{"formula": "pre-reactive complex in the gas-phase insertion reaction of ReCl5 with SiCl2 to give Re(SiCl3)Cl4", "case": "total spin 1", "xc": "ωB97M-V//ωB97X-D3(BJ)", "remark": "not checked against measurements; strong spin-orbit coupling is left out", "enthalpy at 298 K relative to the separated reactants [kJ/mol]": -45.4}
{"formula": "a free-standing (101) film of 6 cation layers cut from anatase (I41/amd) TiO2", "case": "2×1 cell, bare, doped with 1 La for Ti and 1 F for O per 39 Å² cell, dopants in the second cation layer", "xc": "PBEsol on r2SCAN+rVV10 geometries", "remark": "the same calculation in r2SCAN+rVV10 missed its lab check", "segregation energy from the film's middle (negative if favorable) [eV per La]": -0.186}
{"formula": "reaction Mo((CH3)3CN)2Cl2* → Mo(CH3C(CH2)(CH3)N)((CH3)3CN)Cl2* + H* on Mo(110) precovered with 9.1 NH per nm²", "case": "surface cell area 1.75 nm²", "xc": "optB88-vdW//rev-vdW-DF2", "remark": "the same calculation in rev-vdW-DF2 missed its lab check on clean surfaces' barriers; the layer rearranges into a higher form than its reference, and a lower one may exist; the layer has a lower arrangement that the search missed", "activation barrier from the adsorbed reactant [eV]": 1.12}
{"formula": "amorphous HfO2 surface with F at an areal density of 6.7 atoms/nm²", "case": "Al atom (bonded to 3 C, and to O of the surface) of intact adsorbed AlEt3, surface concentration Γ = 0.84 nm⁻²", "xc": "PBEsol ΔSCF on r2SCAN+rVV10 geometries", "remark": "not checked against measurements; one small patch, and a learned potential made the glass; the surface is metastable, as it has a lower form", "core-level Al 2p3/2 binding-energy shift (relative to Al bonded to 3 C in gaseous AlEt3) [eV]": -0.88}
{"formula": "ZnO", "case": "Cu–Li complex (Cu(Zn)–Li(i)), charge +1, spin 1/2, about C1 symmetry, nucleus: Zn with 4 O at 1.90 to 2.03 Å and 1 Li at 2.42 Å, 3.49 Å from the atom with the most spin", "xc": "DD-PBE0 on HSE06 geometries", "quadrupole coupling eQVzz/h of ⁶⁷Zn [MHz]": -18.3, "net spin on the atom (in its Voronoi cell) [electrons]": 0.000}
{"formula": "HfO2 (polar orthorhombic, Pca2_1) with Ca on 3.12% of cation sites and O-site vacancies of which 1.56% of O sites are compensating and 3.12% uncompensated", "case": "σ = 0, Hf31CaO61 SQS (one configuration), homogeneous P reversal through Pbcm, O anions traversing the metal planes", "xc": "r2SCAN+rVV10", "remark": "this method missed its lab check; real films switch at far lower fields", "intrinsic coercive field from the path's steepest slope (forward) [MV/cm]": 17.3, "intrinsic coercive field from the path's steepest slope (backward) [MV/cm]": 16.8}
{"formula": "W(110), with half a layer of O in threefold hollows (2×1)", "case": "C atom (in C2H6N; bonded to 3 H and N; one of 2 alike) of the adsorbed product of the step SiMe3(NMe2) → SiMe3* + NMe2*, coverage 0.88 per nm²", "xc": "r2SCAN on r2SCAN+rVV10 geometries", "remark": "the product may have lower forms", "Bader charge of C (ground state) [e]": 0.36, "Bader charge of C (with the core hole, counting its charge) [e]": -0.76, "adsorbate's gain of Bader electrons with the core hole (which overstates the charge transfer)": 0.44, "range of the initial-state C 1s shifts over the like atoms (highest less lowest) [eV]": 0.30}
{"formula": "gaseous SiCpCl", "case": "name: chloro(cyclopentadienyl)silicon", "xc": "binary-encounter-Bethe (BEB) theory on G0W0 levels//ωB97X-D3(BJ)", "remark": "not checked against measurements", "total electron-impact ionization cross section at 10 eV [Å²]": 0.332, "total electron-impact ionization cross section at 12 eV [Å²]": 1.48, "total electron-impact ionization cross section at 15 eV [Å²]": 3.90, "total electron-impact ionization cross section at 20 eV [Å²]": 8.20, "total electron-impact ionization cross section at 30 eV [Å²]": 14.1, "total electron-impact ionization cross section at 50 eV [Å²]": 18.4}
{"formula": "Gd-doped tetragonal (P42/nmc) ZrO2 with Gd on 12.5% of cation sites and compensating vacancies on 3.12% of O sites", "case": "epitaxial constraint: polar phase (001), biaxial strain 0%, orientation of lowest energy for this phase, 1 SQS, Zr28Gd4O62", "xc": "LDA", "remark": "the same calculation in r2SCAN+rVV10 missed its lab check; a more distorted form of the stress-free polar phase is lower; the tetragonal cell is distorted, and is tetragonal only on average", "energy relative to the polar Pca21 film [meV per formula unit]": -43.3}
{"formula": "H/Si(111) (1 ML, one H on each top Si)", "case": "surface Si atom (bonded to 3 Si, and to C of the adsorbate; level with the adsorbate-free surface's top heavy atom) beside reacted CH2 (turned into CH3 (with H from the slab, on Si)), surface concentration Γ = 0.87 nm⁻²", "xc": "HSE06 ΔSCF on r2SCAN+rVV10 geometries", "remark": "other products may be lower", "core-level Si 2p3/2 binding energy (from the vacuum level of the adsorbate-free surface, calibrated to one measured line) [eV]": 104.22, "core-level Si 2p3/2 binding-energy shift (relative to the substrate's own line) [eV]": 0.16}
{"formula": "bare Ru(0001)", "case": "Co atom (bonded to 4 C and Co, and to 2 Ru of the surface; one of 2 alike) of intact adsorbed dicobalt hexacarbonyl tert-butylacetylene, coverage 0.63 per nm²", "xc": "RPBE ΔSCF on r2SCAN+rVV10 geometries", "remark": "not checked against measurements; partly dissociated, with a bond stretched by over 18%; less sure for a transition metal in a compound", "core-level Co 2p3/2 binding-energy shift (relative to Co bonded to 5 C and Co in gaseous CCTBA, after adding the adsorbate-free surface's work function) [eV]": -2.62}
{"formula": "amorphous gallium zinc oxide with an atomic Ga:Zn ratio of 1:1", "case": "Ga atom (bonded to 5 O; 3.65 Å from the defect) at an O vacancy with one H 2.2 Å away (charge -1; as H on metal; the missing O was bonded to 1 Ga and 3 Zn; the metals nearest to the vacant site are Ga at 1.5 Å, Zn at 1.7 Å, Zn at 1.8 Å, Zn at 2.0 Å and Ga at 3.3 Å)", "xc": "LAK on r2SCAN geometries", "remark": "such values missed their lab check; a learned potential made the glass; metals trap two of the electrons", "quadrupole coupling C_Q of ⁷¹Ga [MHz]": -25.7}
{"formula": "cubic In2O3", "case": "N–vacancy complex (N(O)–V(In)), Q = 0, S = 1, In site, CN 6, avg. d(In–O) = 2.19 Å, ~C1", "xc": "HSE", "net spin on all the In atoms [electrons]": 0.08, "net spin on all the N atoms [electrons]": 1.21, "net spin on all the O atoms [electrons]": 0.71}
{"formula": "wurtzite AlN with Y on 8.33% of the cation sites, with the dopants filling adjacent basal planes in turn", "case": "stress-free, Al44Y4N48 cell, uniform polarization reversal through the layered hexagonal structure", "xc": "r²SCAN", "remark": "the same calculation in r2SCAN+rVV10 missed its lab check; real films switch at far lower fields", "intrinsic coercive field from the path's steepest slope (forward) [MV/cm]": 30.1, "intrinsic coercive field from the path's steepest slope (backward) [MV/cm]": 30.1}
{"formula": "Ir(acac)(CO)2* → Ir(CO)2* + acac* (acac = acetylacetonate) on Ir(111) with a preadsorbed C2H5 layer of 5.0 per nm²", "case": "1.61 nm² cell, acac: acetylacetonate", "xc": "harmonic transition-state theory on RPBE//rev-vdW-DF2", "remark": "DFT didn't follow the whole path; may be too fast, as any rise to the separated fragments isn't counted", "log10 of the reaction probability per collision from the gas (300 °C, if the layer doesn't block it)": -59.5}
{"formula": "MgO", "case": "N–Ti complex (N(O)–Ti(Mg)), charge +2, spin 1/2, about C2v symmetry, nucleus: O with 1 Ti at 1.98 Å and 5 Mg at 2.14 to 2.28 Å, 2.81 Å from the atom with the most spin, mean of 4 alike", "xc": "HSE", "isotropic ¹⁷O hyperfine coupling a [MHz]": -2.73, "axial ¹⁷O hyperfine coupling b (A∥ = a + 2b) [MHz]": -3.66, "quadrupole coupling eQVzz/h of ¹⁷O [MHz]": -0.85, "field-gradient asymmetry η": 0.31, "net spin on the atom (in its Voronoi cell) [electrons]": 0.019, "net p spin on the atom (in its PAW sphere) [electrons]": 0.017}